Simulation summary

| Compound | Space group | Method | ρ [g cm⁻³] | Signed distance to the hull of all other phases (positive above) [meV atom⁻¹] | Cohesive energy per atom [eV/atom] | DOS(EF) [per eV per atom] |
|---|---|---|---|---|---|---|
| ε-NiIn | P6/mmm | DFT-r2SCAN | 8.46 | -33 | 3.75 | 0.42 |